hexagonal Fe₆BSi₂ in P-62m, no. 189 was studied in SOGGA, where its magnetic moment equals 1.33 μ_B/atom.